Computed values

Formula  Case  Theory  Remark  Lower principal in-plane strain from the bulk's lattice (positive if tensile) [%]  Higher principal in-plane strain from the bulk's lattice (positive if tensile) [%]  Energy gained by relaxing the in-plane lattice [meV per cation]
t-Hf0.5Zr0.5O2 (112) slab in vacuum (P42/nmc, 8 cation layers)  indexed on a 3.6 × 3.6 × 5.2 Å cell, Hf and Zr in alternate planes, in-plane lattice relaxed, with areas as cut, bare  r2SCAN+rVV10  not checked against measurements; the film left that phase as it relaxed, and what it became depends on the search  -0.21  1.17  4.8
a free-standing (001) film of 6 cation layers cut from polar orthorhombic (Pca21) ZrO2  polar axis c, in-plane lattice relaxed, with areas as cut, with 1 × (OH⁻ added on the positive face and H⁺ added on the negative face) per 27 Å² cell  r2SCAN+rVV10  not checked against measurements  -1.66  1.17  10.8